We ran r²SCAN on B2CoPt (C2/m) and found that its average bond length from Pt to its 7 closest atoms is 2.332 angstrom.